r²SCAN on HSE06 geometries predicts that Au on Si's site in 4H-SiC (space group P63mc) (4H polytype, charge 0, spin 3/2, on the hexagonal site of Si, about C3v symmetry) has a total gold spin population of 0.61 electrons, a total carbon spin population of 2.15 electrons and a total silicon spin population of 0.24 electrons. LC-ωPBE-D3(BJ)/SMD//B3LYP-D4 predicts that the aqueous cleavage of the Si-Si bond of SiH2(NH2)-SiH3 (a cluster model of silicon-rich nitride) by water (associative pathway in pure water, 3 extra explicit H2O) (remark: this method missed its lab check; the change with temperature is unreliable) has a per-bond log10 TST rate (rate in s⁻¹) in water alone at T = 80 °C of 0.2 and a per-bond log10 TST rate (rate in s⁻¹) in water alone at T = 160 °C of 1.7. HSE06 ΔSCF on r²SCAN+rVV10 geometries gives an F atom (in F4Mo; bonded to Mo, and to Si of the surface) of reacted MoF6 (split into F3Mo (on N) and 3 × F (on Si)) on bare β-Si3N4(0001) (coverage 0.67 per nm²) (remark: not checked against measurements; the surface is metastable, as it has a lower form; other products may be lower) a F 1s binding energy shift relative to F bonded to Mo in gas-phase MoF6 of -0.61 eV. r2SCAN meta-GGA gives an O atom (bonded to 4 In at 2.07 to 2.17 Å) in In2O3 in the amorphous phase (quenched sample no. 5, free of defects) (remark: such values missed their lab check; a learned potential made the glass) a ¹⁷O QCC (C_Q) of 2.22 MHz and an asymmetry parameter η of the electric field gradient tensor of 0.09. B3LYP-D4/C-PCM with 12 explicit outer waters predicts that the aqueous species Ca(C4H5O6)(H2O)7⁺ (square antiprismatic, singlet, ligand bound by 1 carboxyl O, protonated at alcohol O ×2 and carboxyl O; ligand, in any protonation state: L-tartrate) has an average Ca–O bond distance for coordinated carboxy groups of 2.420 angstrom, a Ca–water bond distance (avg.) of 2.515 angstrom, a no. of H-bonds donated to outer H₂O of 12 and a number of HOH···solute hydrogen bonds from the outer waters of 6. r2SCAN meta-GGA gives an O atom (bonded to 2 In and 2 Zn at 2.00 to 2.37 Å) in amorphous mixed oxide of indium, gallium and zinc in the atomic proportions 1:1:4 (quenched sample no. 6, free of defects) (remark: such values missed their lab check; a learned potential made the glass) a ¹⁷O QCC (C_Q) of 2.77 MHz and an asymmetry parameter η of the electric field gradient tensor of 0.47. detailed balance with unit sticking on rev-vdW-DF2 predicts that SiH3CH3 adsorbed on Mo/Si-terminated tetragonal MoSi2(110) (remark: this method missed its lab check on binding energies) has a base-10 logarithm of the desorption rate constant in s⁻¹ at 200 °C of 1.5, a base-10 logarithm of the desorption rate constant in s⁻¹ at 300 °C of 4.0 and a base-10 logarithm of the desorption rate constant in s⁻¹ at 400 °C of 5.7. PBEsol (partly with r²SCAN force constants) + T-matrix predicts that Be on Hf's site in monoclinic HfO2 (space group P21/c) (charge -2, Be relaxed off the site, like an interstitial beside a vacancy) (remark: not checked against measurements; the defect's scattering is probably a little low; a charged defect's resonance can depend on the cell's size; the host's anharmonic force constants fit less well than usual) has a lowest-lying phonon scattering resonance frequency, phase-shift derived, sharp or broad of 4.4 THz.